DFT results

formula  space group  functional  result
Sc3TeS  P21/m, monoclinic  DFT-r2SCAN  nearest neighbours (Sc–S) 2.57 Å; nearest neighbours (Sc–Te) 2.96 Å
MgTiPt4Zn2  P4/mmm, tetragonal  DFT-r2SCAN  mean interband ε2 from 800 to 2500 nm 33
V2(PO4)3  P21/c, monoclinic  r2SCAN+U  bulk over shear modulus 1.15; longitudinal sound speed 6.66 km/s; transverse sound speed 4.22 km/s; mean sound speed 4.65 km/s; Debye temperature 604 K; minimum lattice thermal conductivity 1.6 W/(m K)
Sr3Pd3Zn  Cmcm  DFT-r2SCAN  mean Bader basin volume (Sr) 20.9 Å³; mean Bader basin volume (Pd) 30.3 Å³; mean Bader basin volume (Zn) 21.8 Å³